1. (11-20) β-USi2 surface [P6/mmm], film thickness 10.0 Å: GGA-PBEsol avg. NN distance rNN 2.512 angstrom, separation of the film's two opposite outermost atomic planes 8.091 angstrom, shortest interatomic distance d_min 2.287 angstrom
2. (100) tetragonal MgCd4S5 surface [I-4m2], film thickness 8.2 Å: HSE avg. NN distance rNN 2.461 angstrom, separation of the film's two opposite outermost atomic planes 6.601 angstrom, shortest interatomic distance d_min 2.378 angstrom